Calculated properties

Crystal & Symmetry & System & Functional & IP [eV] \\
\hline
gallium aluminum arsenide (GaAl2As3) & #186 & (10-10) slab, 6.9 Å film & r2SCAN meta-GGA & 5.49 \\